crystal	space group	system	theory	remark	result	experiment
Sr2Ca3Ni2	C2/m	-	DFT (PBEsol)	-	Debye temperature derived from elastic moduli 213.1 K	-
Y4Pd2ZnGa	R-3m	-	HSEsol	-	theoretical band gap 0.0 eV	-
SrSnZr2O6	R3	-	r2SCAN meta-GGA	-	theoretical Eg^dir 3.466 eV	-
Pt3AgZn2	P4/mmm	-	MS2	doubtful: it includes the strain energy of another functional's geometry	formation energy per atom -0.4 eV/atom	-
VPt3Se6Te2	P3m1	uniaxially strained by -2% along [11-20]	r2SCAN+D3(BJ)	-	a 3.788 angstrom; length of lattice vector c 21.31 angstrom; calculated density 8.692 g/cc; mean distance to the closest neighbouring atom 2.556 angstrom; shortest center-to-vertex distance in the Te coordination polyhedron 2.645 angstrom; longest Te–X distance (X = first-shell neighbor) 2.648 angstrom	-
Sr2Ca2AsBiO	I4mm	under biaxial strain of +3% in the (110) plane	r2SCAN meta-GGA	-	median energy of optical excitations 3.945 eV; elastic strain energy 15.37 meV per atom; mean in-plane normal stress in the tension-positive convention 2.954 GPa	-
C6H16Ga2Cl4N2	P-1	-	HSE06+D3	-	theoretical Eg^dir 6.427 eV	-
H8Ni3P2O12	P2_1/c	-	HSE06 hybrid DFT	-	net spin moment 0.2 Bohr magnetons per atom	-
Ni	Fm-3m	-1.5% uniaxial strain along [111]	DFT-LDA	-	net spin moment 0.6 Bohr magnetons per atom	unstrained Ni (Fm-3m): saturation moment per atom = 0.6 μB (bulk)
PbS3	P21/m	-	HSE06 hybrid DFT	-	theoretical band gap 0.6 eV	-
HfFe2In	P4/mmm	-	DFT (PBEsol)	without LO-TO splitting	maximum zone-center phonon frequency (no LO-TO splitting) 262 cm⁻¹	-
CrCo3	Pmmm	-	DFT (PBEsol)	-	D(E) averaged from about 0.2 eV below to about 0.2 eV above EF 1.340 states/eV per atom; mean carrier speed at the Fermi energy 2.538 10⁵ m/s; spin polarisation of the electronic states near the Fermi level -28.86 %; polycrystalline shear modulus in the Voigt-Reuss-Hill approximation 136.8 GPa; E_Hill 349.0 GPa; maximum local spin moment 1.169 μ_B	-
HfFeCoIn	F-43m	lattice fixed to that of TiFeCoIn	DFT-LDA	-	D(E) averaged from about 0.2 eV below to about 0.2 eV above EF 0.226 states/eV per atom; mean carrier speed at the Fermi energy 2.740 10⁵ m/s; maximum local spin moment 0.000 μ_B	-
La2P4O8BrCl	I4/mmm	-	M06-SX	-	theoretical Eg^dir 1.389 eV	-
Pb3GeS3Se	R3m	-	HSE06 hybrid DFT	-	theoretical band gap 0.8 eV	-
C6H6Te6	P2_1/c	-	rVV10	-	polycrystalline shear modulus in the Voigt-Reuss-Hill approximation 5.37 GPa; E_Hill 14.31 GPa; Hill-averaged Poisson ratio 0.331	-